orthorhombic LaAu4Si2 (space group Cmmm); r2SCAN; intensity reflection coefficient at 450 nm: 51 %; intensity reflection coefficient at 550 nm: 53 %; intensity reflection coefficient at 633 nm: 52 %; intensity reflection coefficient at 650 nm: 53 %
monoclinic RaFe2Se3 (space group Pm); r2SCAN+rVV10 shifted to the HSE06 gap; refractive index n (λ → ∞): 2.71; electronic contribution to the dielectric constant: 7.35; index of refraction n for 589 nm light: 3.65; static electronic birefringence: 0.316; Δn at 589 nm: 1.123; threshold energy for direct absorption of 1 per micrometer: 2.09 eV
TaNi2Pt6 (space group C2/m); r2SCAN; formation energy: -0.37 eV/atom
rhombohedral KSn2(AsO4)3 (space group R-3c); r2SCAN; volume per atom: 15.3 Å^3/atom